With MS-B86bl, we obtain for Cu-site Ni (NiCu) in InCuPtMg [F-43m] (1-in-8 replacement) a DOS within ~0.4 eV of EF of 0.322 states/eV per atom.
Calculations on trigonal BaSi2 [P-3m1] with HSE12s yield a DOS within ~0.4 eV of EF of 0.233 states/eV per atom.
Calculations on In3Sc2 [P4/m] with TM yield a DOS within ~0.4 eV of EF of 0.694 states/eV per atom.
Calculations on a neutral Ca-on-Pd antisite (next to 8 Ca and 6 Pd) in Ca5Pd4Au [P4/mmm] (40-atom cell) with PBEsol yield a DOS within ~0.4 eV of EF of 0.410 states/eV per atom.
With MS0, we obtain for In3MgSr [F222] a DOS within ~0.4 eV of EF of 0.279 states/eV per atom.
With PBEsol, we obtain for Mo-site Ta (TaMo) in Mo2ZrB4 [C2/m] (1-in-10 replacement) a DOS within ~0.4 eV of EF of 0.346 states/eV per atom.
Calculations on Zr substituting for Sn in Au5Sn [R32] (1 in 4) with optB88-vdW yield a DOS within ~0.4 eV of EF of 0.337 states/eV per atom.
With vdW-DF3-opt1, we obtain for GaPd3Ca2 [R-3m] a DOS within ~0.4 eV of EF of 0.384 states/eV per atom.
Calculations on a neutral B interstitial in Cu2In [Fd-3m] (24-atom cell) with vdW-DF2 yield a DOS within ~0.4 eV of EF of 0.228 states/eV per atom.
Calculations on AgAuSn [F-43m] with MS-B86bl yield a DOS within ~0.4 eV of EF of 0.378 states/eV per atom.
With r²SCAN, we obtain for Mg2ZrRh4Ge [P4/mmm] a DOS within ~0.4 eV of EF of 0.275 states/eV per atom.
Calculations on δ-HfN with LDA (VWN) yield a DOS within ~0.4 eV of EF of 0.293 states/eV per atom.
Calculations on Ga substituting for Ti in Ti2C [I41/amd] (1 in 16) with LDA yield a DOS within ~0.4 eV of EF of 0.606 states/eV per atom.
Calculations on Ag-site Cd (CdAg) (next to 12 Ag) in Ag7Ni [Fm-3m] (1-in-28 replacement) with r2SCAN+rVV10 yield a DOS within ~0.4 eV of EF of 0.334 states/eV per atom.
With r²SCAN, we obtain for Si-site Co (CoSi) (next to 2 Si and 6 Zr) in ZrSi2 [C2/c] (1-in-20 replacement) a DOS within ~0.4 eV of EF of 0.254 states/eV per atom, an electron spin polarization in an energy window around EF of -11.02 %, a net spin magnetic moment per cell of 1.777 Bohr magnetons and a largest on-site spin moment of 1.647 Bohr magnetons.
Calculations on Pd2Au3CuSn6 [C2/m] with r2SCAN+SOC yield a DOS within ~0.4 eV of EF of 0.339 states/eV per atom.
With HSE06, we obtain for a neutral vacant Fe site (VFe) in Fe2SrPAs [I4mm] (25-atom simulation cell) a DOS within ~0.4 eV of EF of 0.419 states/eV per atom.
Calculations on In-site Tl (TlIn) in GaInCo2Ir2Hf2 [P-4m2] (1-in-4 replacement) with PBEsol yield a DOS within ~0.4 eV of EF of 0.475 states/eV per atom, an electron spin polarization in an energy window around EF of 22.65 %, a net spin magnetic moment per cell of 8.01 Bohr magnetons and a largest on-site spin moment of 0.950 Bohr magnetons.
With r2SCAN+rVV10, we obtain for a neutral Al-on-Ti antisite (site 2 of 3) in Ti5Al2N3 [R-3m] (40-atom cell) a DOS within ~0.4 eV of EF of 0.427 states/eV per atom.
With PBEsol, we obtain for TlIr2U2 [P4/mbm] a DOS within ~0.4 eV of EF of 2.148 states/eV per atom, an electron spin polarization in an energy window around EF of 37.08 % and a largest on-site spin moment of 0.788 Bohr magnetons.
With MS2, we obtain for Hf-site Ta (TaHf) in InHf2C MAX phase (25% Ta substitution) a DOS within ~0.4 eV of EF of 0.316 states/eV per atom.
With PBEsol, we obtain for a neutral Cr-on-Ti antisite in TiCrCo2 [P4/mmm] (32-atom cell) a DOS within ~0.4 eV of EF of 0.802 states/eV per atom, an electron spin polarization in an energy window around EF of 50.66 %, a net spin magnetic moment per cell of 33.7 Bohr magnetons and a largest on-site spin moment of 2.157 Bohr magnetons.
With PBEsol, we obtain for Pt4Ti3ZrSi4 [Pm] a DOS within ~0.4 eV of EF of 0.409 states/eV per atom.
Calculations on a neutral Nb-on-Ta antisite defect (NbTa) in NbTa2Sb [P4_2/mmc] (32-atom simulation cell) with HSE06 yield a DOS within ~0.4 eV of EF of 0.379 states/eV per atom.